Mo(110) contact to GaS monolayer by r2SCAN+rVV10 → unrelaxed work of separation 1.348 J/m², spacing 2.29 Å, work function of the contact 4.701 eV, change of vacuum level on adding the sheet -0.305 eV